At the HSE06@PBE level, antimony oxysulfide (Sb₂OS₂) (C2/m) shows a calculated minimum vertical band gap of 1.919 eV. According to optB86b-vdW, the (100) surface of SiGe (Pmma) (9.9 Å film, hydrogen-capped) has a calculated minimum vertical band gap of 1.141 eV. At the PBE+D3(BJ) level, an isolated sheet of BiScSe₂Te (R3m) (1 layer thick) shows a calculated minimum vertical band gap of 0.763 eV. According to LDA, the (010) surface of Pb2ZrTiO6 (Amm2) (4.0 Å film) has a calculated minimum vertical band gap of 1.132 eV.